First-principles data

We ran HISS+SOC on La2C2N4ClF [Pm] and found that its computed E_gap is 5.1 eV. When Hf2S3Te [P3m1] is calculated with HSE06+D3(BJ), the computed E_gap is 0.0 eV. When rhombohedral In₃Mg₂ [R3̄m, No. 166] is calculated with HSE06, the computed E_gap is 0.0 eV. We ran HSE06+D3(BJ) on monoclinic ordered GaSbTe₂.₅Se₀.₅ [Cm, No. 8] (on the lattice of Ga2Al2Te5Se) and found that its computed E_gap is 0.7 eV. We ran LDA on orthorhombic LuAcTe₃ [Cmcm, No. 63] (remark: doubtful: the gap is so narrow that the bands may be crossed or inverted) and found that its computed E_gap is 0.1 eV. We ran HSE12s on rhombohedral AlCdF₆ [R3̄, No. 148] and found that its computed E_gap is 0.0 eV. We ran HSE06+D3(BJ) on LiSO3F [C2/m] and found that its computed E_gap is 8.2 eV. When orthorhombic Mo₅Ta₃ [Cmmm, No. 65] is calculated with rev-vdW-DF2, the computed E_gap is 0.0 eV. When orthorhombic Pt₂Co [Immm, No. 71] is calculated with r2SCAN-L, the computed E_gap is 0.0 eV. When rhombohedral Mn₃Nb₂Si [R3̄m, No. 166] is calculated with PBEsol, the computed E_gap is 0.0 eV. When monoclinic ordered CdSe₀.₂₅Te₀.₇₅ [Pm, No. 6] (-1.5% biaxial strain in the (001) plane, other dimensions held) is calculated with vdW-DF3-opt1, the computed E_gap is 0.3 eV. We ran SCAN on rhombohedral Ge₃Si₄ [R3m, No. 160] and found that its computed E_gap is 0.6 eV. We ran HSE06 on monoclinic WScSr₂S₃O₃ [Cm, No. 8] (remark: doubtful: a missing or small moment may come from starting with too little spin, or none) and found that its computed E_gap is 0.0 eV. We ran HSE06 on monoclinic ordered ZnSiP₁.₅Sb₀.₅ [C2, No. 5] and found that its computed E_gap is 1.6 eV. We ran HSE06 on trigonal V₂NbSiC₄ [P3m1, No. 156] and found that its computed E_gap is 0.0 eV. We ran GLLB-SC on trigonal SrMg₂AsBi [P3m1, No. 156] (on the lattice of CaMg2AsBi) and found that its computed E_gap is 1.7 eV.